{"compound": "Ta3Mo3Pt2", "space_group": "R32, no. 155", "method": "PBEsol", "formation energy [eV atom⁻¹]": -0.32}
{"compound": "Mg2GeTe4", "space_group": "I-42m, no. 121", "method": "PBEsol", "formation energy [eV atom⁻¹]": -0.42}
{"compound": "In2AlGaN3As", "space_group": "Cm, no. 8", "method": "LDA", "remark": "doubtful: it includes the strain energy of another functional's geometry", "formation energy [eV atom⁻¹]": -0.33}
{"compound": "ordered LiZn0.5Cd0.5InSe3", "space_group": "P1, no. 1", "method": "PBEsol", "formation energy [eV atom⁻¹]": -0.75}
{"compound": "HfIrPtAu", "space_group": "Pmmm", "method": "PET-OMat-S (machine-learned potential)", "formation energy [eV atom⁻¹]": -0.74}
{"compound": "Sr2PtZnN", "space_group": "P4/mmm, no. 123", "method": "LDA", "formation energy [eV atom⁻¹]": -0.65}
{"compound": "Ti4IrAg", "space_group": "P4/mmm, no. 123", "method": "MACE-MPA-0 (machine-learned potential)", "formation energy [eV atom⁻¹]": -0.37}
{"compound": "HfTa3P2", "space_group": "I4mm, no. 107", "method": "WC", "remark": "doubtful: it includes the strain energy of another functional's geometry", "formation energy [eV atom⁻¹]": -0.72}
{"compound": "Ti2ZrNi", "space_group": "P4/mmm, no. 123", "method": "r2SCAN+rVV10", "formation energy [eV atom⁻¹]": -0.15}
{"compound": "NaInS2", "space_group": "R3m, no. 160", "method": "r2SCAN", "formation energy [eV atom⁻¹]": -1.08}
{"compound": "In3GaAs3Sb", "space_group": "Pm", "method": "LDA", "formation energy [eV atom⁻¹]": -0.17}
{"compound": "Mg3Hg4S5Se2", "space_group": "R3m, no. 160", "method": "MACE-MPA-0 (machine-learned potential)", "formation energy [eV atom⁻¹]": -0.65}
{"compound": "YVS4", "space_group": "I41/a, no. 88", "method": "PBEsol", "formation energy [eV atom⁻¹]": -1.17}
{"compound": "AgAuPbO2", "space_group": "C2/c, no. 15", "method": "MACE-MPA-0 (machine-learned potential)", "formation energy [eV atom⁻¹]": -0.62}
{"compound": "ordered BaZn1.5Cd0.5O3", "space_group": "C2, no. 5", "method": "AM05", "formation energy [eV atom⁻¹]": -1.82}
{"compound": "ZrSnS2Se2", "space_group": "Cm", "method": "rVV10", "formation energy [eV atom⁻¹]": -0.89}
{"compound": "Ba3Eu3Ca2Mg4", "space_group": "I4/mmm, no. 139", "method": "HSE06", "remark": "not the ground state", "formation energy [eV atom⁻¹]": -0.04}
{"compound": "WMo2C3", "space_group": "Amm2, no. 38", "method": "RPA@PBEsol", "remark": "doubtful: it includes the strain energy of another functional's geometry", "formation energy [eV atom⁻¹]": -0.20}
{"compound": "Ag2GeTeO6", "space_group": "R3, no. 146", "method": "r2SCAN", "formation energy [eV atom⁻¹]": -1.03}
{"compound": "In2Ga3Sb2As3", "space_group": "Imm2", "method": "r2SCAN+D3(BJ)", "remark": "doubtful: it includes the strain energy of another functional's geometry", "formation energy [eV atom⁻¹]": -0.28}
{"compound": "GaAl3N3As", "space_group": "Amm2, no. 38", "method": "PET-OMat-S (machine-learned potential)", "formation energy [eV atom⁻¹]": -0.69}
{"compound": "Sc4Sb3S", "space_group": "Cmmm, no. 65", "method": "r2SCAN", "formation energy [eV atom⁻¹]": -1.34}
{"compound": "SrAgZnSi2", "space_group": "I-4m2, no. 119", "method": "r2SCAN", "formation energy [eV atom⁻¹]": -0.35}
{"compound": "ScTiFe4", "space_group": "F-43m, no. 216", "method": "PBEsol", "remark": "doubtful", "formation energy [eV atom⁻¹]": -0.31}